[DFT (r2SCAN)] cubic perovskite LaAlO3 (remark: doubtful: it includes the strain energy of another functional's geometry): formation enthalpy = -3.59 eV/atom; vs experimental value: LaAlO3 (perovskite, R-3c): formation enthalpy -1801.6 kJ/mol, or -3.7345 eV/atom (298 K)
[SG4] SrZn2Bi2 (I4/mmm) (remark: doubtful: it includes the strain energy of another functional's geometry): formation enthalpy = -0.29 eV/atom